Task: estimate the DFT (r2SCAN) result for SiC (F-43m) (uniaxial tension along [100] superimposed on a constant hydrostatic pressure of 8 GPa, other stress components relaxed, stress and strain relative to the hydrostatic state).
Answer: d(Si–C) of the most stretched bond at tensile strain ε = 0% 1.865 Å, d(Si–C) of the most stretched bond at tensile strain ε = 1% 1.868 Å, d(Si–C) of the most stretched bond at tensile strain ε = 2.5% 1.873 Å, d(Si–C) of the most stretched bond at tensile strain ε = 5% 1.882 Å, d(Si–C) of the most stretched bond at tensile strain ε = 7.5% 1.893 Å and d(Si–C) of the most stretched bond at tensile strain ε = 10% 1.905 Å